Calculations on polar Pca2₁ HfO₂ with cation-site V and anion-site N fractions of 12.5% and 6.25% respectively (σ = 0, single SQS configuration, Hf₂₈V₄O₆₀N₄) with r²SCAN+rVV10 yield a mean BEC of V of 4.64 e, a mean BEC of Hf of 5.32 e, a mean BEC of O of -2.63 e and a mean BEC of N of -2.34 e.